DFT results

| Formula | Case | Theory | Remark | SD of E_form over sites (charge state -1) [eV] |
|---|---|---|---|---|
| substitutional fluorine impurity (F_O) in an amorphous oxide of In and Zn in the atomic ratio 1:1 | Fermi level at E_c, μ referenced to ½E[F2] and ½E[O2] | DD-PBE0 | a learned potential made the glass; not checked against measurements; the sites that gave a value needn't be typical; some sites trap no further electrons; some of its traps are shallow in r2SCAN, and may ionise in a larger cell | 1.16 |